orthorhombic LiNb2O5 [Cmcm] was studied in a search for other structures (HSE06, from learned potentials' guesses), where its energy above this phase of the most stable alternative polymorph from a structure search equals 7 meV/atom. the (111) alpha-Sb2O3 surface was studied in DFT-r2SCAN, where its surface formation energy equals 0.10 J m⁻². perovskite SrCeO3 was studied in r²SCAN+rVV10, where its density ρ equals 5.80 g/cc, its energy above the lowest-energy combination of other phases equals 27 meV/atom and its cohesive energy equals 6.44 eV per atom. Measurements on SrCeO3 (Pnma) find a density of 5.81 g/cm³ (orthorhombic perovskite, 298 K, theoretical density from lattice parameters, X-ray diffraction). Within r²SCAN+U, monoclinic SrNi4O8 [C2/m] is found to have a calculated bandgap of 0.56 eV. Within the Bethe-Salpeter equation (on r²SCAN's bands), orthorhombic ZnBeO2 [Pna21] (gap: HSE06) is found to have a S1 exciton binding energy (BSE) of 0.389 eV, an energy offset ΔE of the lowest optically bright exciton from the lowest singlet state of 0.000 meV, an E(first non-dark singlet) − E(S1) of 0.000 meV, a first bright exciton's total oscillator strength of 0.49 per nm³ and an oscillator strength f of the lowest-energy bright exciton, maximized over light polarization of 1.5 per nm³. Within DFT-r2SCAN, the (20-1) triclinic Lu4Hf3O12 surface [P-1] is found to have a surface formation energy of 1.30 J m⁻². Within r²SCAN+rVV10, chalcopyrite CuAlTe2 is found to have a lowest Γ-point optical vibrational wavenumber of 60 1/cm, a highest zone-centre vibrational frequency including the LO shift of 334 1/cm and a maximum principal static relative permittivity of 10.3. monoclinic ordered BaGe0.5Si1.5O5 [P21] was studied in DD-RSH-CAM with spin-orbit coupling, where its calculated bandgap equals 8.60 eV. Within HSE06+D3, hexagonal CdBr2 [P63mc] is found to have an enthalpy of formation of -0.99 eV per atom. Experiment gives CdBr2 (C19, R-3m) a formation enthalpy of -316.2 kJ/mol (298.15 K). Within r²SCAN+rVV10, trigonal TlHfSe2 [P-3m1] is found to have an a-axis plasma frequency of 4.20 eV, a b-axis plasma frequency of 4.20 eV, a plasma frequency for light polarized along c of 2.73 eV and a maximum plasma frequency over all directions of 4.20 eV. tetragonal Ti3TcRh2 [P4/mmm] was studied in DFT-r2SCAN, where its atomic volume equals 14.7 Å³/atom. cubic AlAs was studied in AMSET without the carriers' screening of phonons (r²SCAN's bands fitted to HSE06's, with spin-orbit coupling), where its POP share of the total hole scattering rate at 600 K (pure crystal) equals 87 %, its best-to-worst-axis S²σ ratio at 600 K from AMSET, at the hole concentration that maximises the best-axis S²σ equals 1.0, its doping-optimised p-type AMSET power factor along the most favourable axis at 600 K equals 29.7 μW/(cm K²), its p-type conductivity at p = 10¹⁹ cm⁻³ and 600 K (AMSET) equals 56 S/cm and its hole mobility at p = 10¹⁹ cm⁻³ and 600 K (AMSET) equals 35 cm² V⁻¹ s⁻¹. Cu2Zn3(PO4)4 [P1] (no spin) was studied in r²SCAN+U, where its enthalpy of formation equals -1.91 eV per atom. Within r²SCAN+rVV10, hexagonal CaPd6Sn4 [P-6m2] is found to have a G-modulus of 23 GPa and a modulus of elasticity of 65 GPa. the (111) tetragonal Mn7Ni9 surface [I4/mmm] was studied in DFT-r2SCAN, where its surface formation energy equals 2.17 J m⁻². monoclinic Ra4Ag2O7 [P21/c] was studied in r²SCAN+U, where its atomic volume equals 18.5 Å³/atom. Ca5Sn2As6 [Pbam] was studied in Boltzmann equation in r²SCAN+rVV10, where its r2SCAN BTE coherent share of κ_lat at 300 K equals 16.32 %, its κ_lat anisotropy (most conductive over least conductive direction) at T = 300 K in r2SCAN with a dispersion correction equals 2.56, its vdW-corrected r2SCAN phonon thermal conductivity κph in the direction of poorest heat conduction at 300 K equals 0.81 W/m-K, its mean phonon Γ/ω (r2SCAN+vdW, 300 K) equals 2.6 % and its direction-averaged lattice contribution to the thermal conductivity at 300 K from Boltzmann transport theory at the r2SCAN level equals 1.31 W/m-K. Within r²SCAN+rVV10, tetragonal ordered Mg0.5Hg0.5S [P-4m2] is found to have a density ρ of 5.01 g/cc, an energy above the lowest-energy combination of other phases of 57 meV/atom and a cohesive energy of 3.09 eV per atom. Within DFT-r2SCAN, hexagonal CaScTl [P63/mmc] is found to have an atomic volume of 26.4 Å³/atom. triclinic AsTeS2 [P1] was studied in r²SCAN, of the electrons alone, at long wavelengths, where its linear birefringence equals 0.355 and its index of refraction (n) equals 2.476. Within DFT-r2SCAN, Hf3AlC [Pm-3m] is found to have a G-modulus of 81 GPa and a modulus of elasticity of 207 GPa. Within r²SCAN+U, rhombohedral Ni2Ge3O8 [R-3m] (temperature: 300) is found to have a four-phonon contribution to the total scattering rate of heat-carrying phonons at 300 K (BTE, r2SCAN+U) of 2.6 % and a r2SCAN+U BTE phonon MFP at 50% thermal conductivity accumulation at 300 K of 65.0 nm. Within r²SCAN+U, monoclinic Bi2MgMnO6 [C2/c] is found to have a calculated bandgap of 1.96 eV. Within Boltzmann equation in the hybrid HSE06, α-MnSO4 (temperature: 300) (remark: without scattering by spins) is found to have an orientationally averaged κph at T = 300 K from the BTE with HSE06 force constants of 2.80 W/m-K, a smallest principal value of the HSE06 BTE lattice thermal conductivity tensor at 300 K of 2.46 W/m-K and a max/min LTC anisotropy at 300 K (DFT-HSE06 + BTE) of 1.40.